Computed values

When N2H4 on Mo(321) with 1.2 preadsorbed C6H6 per nm² (1.67 nm² cell) is calculated with rev-vdW-DF2 (remark: this method missed its lab check on clean surfaces), the Ead (negative = bound) is -1.75 eV.
When NH3 on Ir(111) with 1.9 preadsorbed CH2CHCH2 per nm² (1.03 nm² cell) is calculated with r2SCAN+rVV10//rev-vdW-DF2 (remark: the same calculation in rev-vdW-DF2 missed its lab check on clean surfaces), the Ead (negative = bound) is -1.12 eV and the adsorption energy difference from the bare surface (positive if weaker) is 0.36 eV.
When SiMe4 adsorbed on bare rutile SnO2(110) (coverage 0.78 per nm², intact) is calculated with HSE06-D3//r2SCAN+rVV10 (remark: not checked against measurements; depends on the slab's thickness), the energy of adsorption, negative when adsorption is favorable is -1.25 eV.
We ran ωB97M-V//r2SCAN+rVV10 on Hf(NMe2)4 adsorbed on GaN(10-10), with one F on each top Ga and one H on each top N (coverage 1.01 per nm², intact) (remark: not checked against measurements; at best metastable, as a reacted form is lower in r2SCAN+rVV10) and found that its energy of adsorption, negative when adsorption is favorable is -1.89 eV.
When N2_ads on rhodium (100) is calculated with r2SCAN+rVV10//rev-vdW-DF2 (remark: the same calculation in rev-vdW-DF2 missed its lab check), the Ead (negative = bound) is -0.94 eV and the ΔE_form (ref. NH3(g) and H2(g)) is 1.05 eV.
We ran r2SCAN+rVV10//rev-vdW-DF2 on CH3OH adsorbed on Ru(10-15) precovered with 1.2 chd per nm² (1.69 nm² cell, chd: 1,3-cyclohexadiene) (remark: the same calculation in rev-vdW-DF2 missed its lab check on clean surfaces) and found that its Ead (negative = bound) is -0.95 eV.
When BCl3 adsorbed on Ge(111), with one Cl on each top Ge atom (coverage 0.80 per nm², intact) is calculated with rev-vdW-DF2//r2SCAN+rVV10 (remark: not checked against measurements), the energy of adsorption, negative when adsorption is favorable is -0.25 eV.
When RhCl(CO)2 adsorbed on Si-terminated MnP-type RhSi(011) (axes b < a < c) precovered with 7.6 CH3 per nm² (1.58 nm² cell) is calculated with rev-vdW-DF2 (remark: this method missed its lab check on clean surfaces; the surface itself rearranges; the layer rearranges into a higher form than its reference, and a lower one may exist; the search may have missed a lower arrangement of the layer), the Ead (negative = bound) is -1.93 eV.
When CuI adsorbed on the Al/Cu-terminated (001) surface of η2-CuAl, indexed with b < c < a is calculated with r2SCAN+rVV10//rev-vdW-DF2 (remark: the same calculation in rev-vdW-DF2 missed its lab check), the Ead (negative = bound) is -3.64 eV and the formation energy referenced to solid Cu and gas-phase HI and H2 is -1.63 eV.
We ran rev-vdW-DF2//r2SCAN+rVV10 on SiMe3Cl adsorbed on Si(100)-(2×1), with one Br on each dimer atom (coverage 0.85 per nm², intact) (remark: not checked against measurements) and found that its energy of adsorption, negative when adsorption is favorable is -0.31 eV.
We ran rev-vdW-DF2 on SiCl4 on silicon-terminated CoSi2(111) with a pre-existing 1,4-diisopropyl-1,4-diazabutadiene (iPr-DAD) coverage of 0.7 per nm² (1.49 nm² cell, iPr-dad: 1,4-diisopropyl-1,4-diazabutadiene) (remark: this method missed its lab check on clean surfaces) and found that its Ead (negative = bound) is -0.52 eV.
We ran rev-vdW-DF2 on Al(CH3)2Cl on Al-terminated RuAl(100) with 1.9 preadsorbed PF3 per nm² (1.07 nm² cell) (remark: this method missed its lab check on clean surfaces; an adsorbed state may be short-lived) and found that its Ead (negative = bound) is -1.97 eV and its adsorption energy difference from the bare surface (positive if weaker) is -0.19 eV.